DFT results

[r2SCAN] Mg substituting for Al at the (101)[010] symmetric tilt grain boundary in θ-CuAl2, one solute atom per 0.92 nm² (remark: not checked against measurements; a lower structure of the clean boundary exists): energy change on moving the solute from a substitutional site in bulk CuAl2 to the most stable segregation site = -0.29 eV